When In4Bi in Cmce is calculated with r2SCAN+rVV10, the ρ × λ (worst axis) is 15.6 ×10⁻¹⁶ Ω m².
We ran r2SCAN on As2IrSc6 in #189 and found that its EFG Vzz (As) is 0.26 ×10²¹ V/m², its ηQ(As) is 0.00, its magnitude of CQ(As) is 1.95 MHz and its maximum arsenic nuclear quadrupole resonance (NQR) frequency is 0.973 MHz.
We ran r2SCAN on K2RhS2 in #71 and found that its energy separation to the next valence band of the same spin is 0.02 eV.
We ran r2SCAN on FeNi9V2 in #123 and found that its D(EF) is 0.69 per eV per atom.
When AsNaO9W2 in #19 is calculated with r2SCAN, the calculated spin-orbit-corrected direct band-gap energy is 2.29 eV.
When Rb2Y2NpSe6 in C2/m is calculated with r2SCAN+rVV10, the minimum Np–Se interatomic distance is 2.83 Å, the minimum Y–Se interatomic distance is 2.87 Å and the minimum Rb–Se interatomic distance is 3.43 Å.
We ran r2SCAN+rVV10 on AgF6P in #166 and found that its density is 4.59 g/cc.
We ran r2SCAN on Pd4Pt4Rh in #139 and found that its ε″ (interband, 3 eV) is 12 and its ε″ (interband, 5 eV) is 4.4.
When LaY2SnN in P4/mmm is calculated with r2SCAN, the D(EF) is 0.65 per eV per atom.
When NaTlPb2Br6 in R3 is calculated with r2SCAN+rVV10, the E_form is -1.14 eV/atom.
We ran r2SCAN on Ca2MgMoO6 in #12 and found that its per-atom electron population of the occupied Mo(4d) states is 3.3, its normalized first moment of the occupied Mo 4d projected density of states about the VBM is -4.21 eV, its per-atom electron population of the occupied O(2p) states is 5.1 and its normalized first moment of the occupied O 2p projected density of states about the VBM is -1.97 eV.
We ran r2SCAN on CaCuMg14O16 in P4/mmm and found that its me* (∥ ab) is 9.0 m_e and its effective mass of electrons along the crystallographic c axis is 3.5 m_e.
When Ta3Te4 in #12 is calculated with r2SCAN, the volume dependence of the magnetic moment, ∂ln m/∂ln V is 4.63 and the bulk modulus is 73.2 GPa.
We ran r2SCAN+U on CoIr3O12Sr4 in #2 and found that its μ_Co is 2.66 μ_B.
When Al2As3Ba2 in #12 is calculated with r2SCAN+rVV10, the C11 is 92.9 GPa, the C12 is 18.0 GPa, the C13 is 24.8 GPa, the C22 is 73.7 GPa, the C23 is 35.7 GPa and the C33 is 65.9 GPa.
When PrPmO2S in P3m1 is calculated with r2SCAN, the minimum Pm–O interatomic distance is 2.35 Å, the minimum Pr–O interatomic distance is 2.38 Å and the minimum Pm–S interatomic distance is 2.98 Å.
When AuCu2 in #139 is calculated with r2SCAN, the ε″ (interband, 3 eV) is 6.3 and the ε″ (interband, 5 eV) is 5.3.
When antimony-121 Mössbauer spectra of CdKSbSe3 in #11 is calculated with r2SCAN+rVV10, the isomer shift (IS) at the Sb site relative to InSb is -7.09 mm/s, the quadrupole coupling eQV_zz at the Sb site is 6.82 mm/s, the EFG Vzz (Sb) is -15.6 ×10²¹ V/m² and the ηQ(Sb) is 0.01.
When Ni3Y2 in #71 is calculated with r2SCAN, the real part of the dielectric function at 633 nm is -3.3 and the imaginary part of the relative permittivity at 633 nm is 23.
We ran r2SCAN on Co2La3Y in #12 and found that its volume per atom is 28.7 Å^3/atom.
When BBa3O12P3 in #73 is calculated with r2SCAN, the conduction-band effective mass along a is 0.51 m_e, the effective mass of electrons along the crystallographic c axis is 0.52 m_e and the conduction-band effective mass along b is 0.57 m_e.
When CrIr5Ru2 in #42 is calculated with r2SCAN, the D(EF) with spin-orbit interaction is 0.94 per eV per atom and the E_coh (SOC) is 6.08 eV/atom.
When Br4Cs2F2Hf in #139 is calculated with r2SCAN+rVV10, the minimum Hf–F interatomic distance is 1.96 Å, the minimum Hf–Br interatomic distance is 2.64 Å and the minimum Cs–Br interatomic distance is 3.69 Å.
We ran r2SCAN on SrCaB2O5 in Pbca and found that its effective hole mass parallel to b is 2.8 m_e, its hole effective mass along c is 7.2 m_e and its hole mass along the a-axis is 11 m_e.